DFT results

## reaction Ru(CH2CHCH2)2(cod)* → Ru(cyclo[CCH2CH2CHCHCH2CH2CH])(CH2CHCH2)2* + H* on Ru(0001) precovered with 7.5 NH per nm², 1.59 nm² cell, cod: 1,5-cyclooctadiene
RPBE//rev-vdW-DF2 results
remark: the layer has a lower arrangement that the search missed
energy of the activated complex relative to the reactant in the gas phase: 2.77 eV

## reaction CO* → C* + O* on Al/Co-terminated CoAl(110) precovered with 6.6 AlCl per nm², surface cell area 0.91 nm²
RPBE//rev-vdW-DF2 results
remark: any barrier to entering the layer is left out
energy of the activated complex relative to the reactant in the gas phase: 0.91 eV

## elementary step MoF₆* → MoF₅* + F* on Mo₃Si(110) (Si termination) with N(CH₃)₂ pre-adsorbed at 3.0 per nm², surface cell area 1.35 nm²
rev-vdW-DF2 results
remark: this method missed its lab check on clean surfaces' barriers; the layer rearranges into a higher form than its reference, and a lower one may exist; any barrier to entering the layer is left out
energy of the activated complex relative to the reactant in the gas phase: -1.33 eV

## scission of surface-bound Rh(CH₂CHCH₂)(CO)₂ into surface-bound Rh(CH₂CHCH₂)(CO) and CO on Rh(111) predosed with O to 7.9 atoms/nm², surface cell area 1.01 nm²
optB88-vdW//rev-vdW-DF2 results
remark: the same calculation in rev-vdW-DF2 missed its lab check on clean surfaces' barriers; the saddle has no imaginary mode on a rigid slab; the layer rearranges into a higher form than its reference, and a lower one may exist; the search may have missed a lower arrangement of the layer
energy of the activated complex relative to the reactant in the gas phase: -1.55 eV
change in apparent activation energy relative to the clean surface, both measured from the gas phase: 1.44 eV

## reaction Ti(N(CH3)2)2Cl2* → Ti(N(CH3)2)Cl2* + N(CH3)2* on Si-terminated C54-TiSi2(111) precovered with 8.8 Cl per nm², surface cell area 1.36 nm²
r2SCAN+rVV10//rev-vdW-DF2 results
remark: the same calculation in rev-vdW-DF2 missed its lab check on clean surfaces' barriers; the surface itself rearranges; counts from the reactant's rearranged layer; the top may be too high, as its layer is in a higher form than the reactant's; the search may have missed a lower arrangement of the layer; may include a further rebuilding of the surface; DFT didn't follow the whole path
energy of the activated complex relative to the reactant in the gas phase: 3.50 eV

## reaction SiHCl₃* → SiHCl₂* + Cl* on Co/Si-terminated CoSi(100) precovered with 1.9 (EtCp) per nm², surface cell area 1.56 nm²
RPBE//rev-vdW-DF2 results
remark: any barrier to entering the layer is left out; DFT didn't follow the whole path
energy of the activated complex relative to the reactant in the gas phase: 0.78 eV

## decomposition of surface-bound N₂H₄ to surface-bound NH₂NH and H on Mo(321) with 3.6 coadsorbed N(CH₃)₂ per nm², surface cell area 1.11 nm²
optB88-vdW//rev-vdW-DF2 results
remark: the same calculation in rev-vdW-DF2 missed its lab check on clean surfaces' barriers; any barrier to entering the layer is left out
energy of the activated complex relative to the reactant in the gas phase: -0.64 eV

## dissociation of TaF₅* into TaF₄* and F* on the Si-terminated TaSi₂(101̄2) surface precovered with 15.7 Si atoms/nm², surface cell area 1.53 nm²
r2SCAN+rVV10//rev-vdW-DF2 results
remark: the same calculation in rev-vdW-DF2 missed its lab check on clean surfaces' barriers; the layer has a lower arrangement that the search missed; the surface itself rearranges; the layer is metastable
energy of the activated complex relative to the reactant in the gas phase: -1.16 eV
change in apparent activation energy relative to the clean surface, both measured from the gas phase: -0.66 eV

## the reaction EtCpH* → (EtCp)* + H* on Ni/Si-terminated NiSi(111) precovered with 1.9 (EtCp) per nm², 1.54 nm² cell, EtCpH: 1-ethylcyclopentadiene
optB88-vdW//rev-vdW-DF2 results
remark: the same calculation in rev-vdW-DF2 missed its lab check on clean surfaces' barriers; any barrier to entering the layer is left out
energy of the activated complex relative to the reactant in the gas phase: -1.26 eV

## the reaction Al(C2H5)2(EtCp)* → Al(C2H5)2* + (EtCp)* on Al/Ru-terminated RuAl(110)
r2SCAN+rVV10//rev-vdW-DF2 results
remark: the same calculation in rev-vdW-DF2 missed its lab check; the slab's lower magnetic state isn't used
energy of the activated complex relative to the reactant in the gas phase: -3.48 eV

## the reaction IrCl3* → IrCl2* + Cl* on Si-terminated IrSi(011) (axes b < a < c) precovered with 19.1 Ir per nm², 1.57 nm² cell
RPBE//rev-vdW-DF2 results
remark: the surface itself rearranges
energy of the activated complex relative to the reactant in the gas phase: -4.41 eV

## the reaction HCOOH* → HCOO* + H* on Ir(211) precovered with 1.6 acac per nm², 1.82 nm² cell, acac: acetylacetonate
r2SCAN+rVV10//rev-vdW-DF2 results
remark: the same calculation in rev-vdW-DF2 missed its lab check on clean surfaces' barriers; the layer has a lower arrangement that the search missed; counts from the reactant's rearranged layer; the top may be too high, as its layer is in a higher form than the reactant's; the search may have missed a lower arrangement of the layer; any barrier to entering the layer is left out
energy of the activated complex relative to the reactant in the gas phase: -0.87 eV